crystal & symmetry & theory & formation enthalpy [eV atom⁻¹] \\
\hline
Cs$_3$BiAs$_2$F$_{18}$ & P-3 & r2SCAN & -2.58 \\